r2SCAN+SOC predicts that rhombohedral Cu3 Mn3 S8 (space group R-3m) has a MAE/V of -0.053 MJ/m³ and an E$_{MCA}$ of -0.026 meV per magnetic atom.

r2SCAN+SOC predicts that monoclinic Al1 Ni4 Pt1 (space group C2/m) has a MAE/V of 0.53 MJ/m³, an E$_{MCA}$ of 0.059 meV per magnetic atom, an anisotropy field of 3.4 T, a magnetic hardness parameter of 2.11 and a theoretical (BH)_max of 30 kJ/m³.